DFT results

RPBE on rescaled PBEsol geometries gives the (5 -1 1) surface of Pt (Fm-3m) (unreconstructed, vicinal to (100)) (remark: not checked against measurements) a vacuum work function of 5.50 eV.
LDA on rescaled PBEsol geometries predicts that the (430) surface of Ir (Fm-3m) (unreconstructed, vicinal to (110)) (remark: not checked against measurements) has a vacuum work function of 5.26 eV. Experimentally, Ir (fcc, Fm-3m) has a work function of 5.3 eV (polycrystal).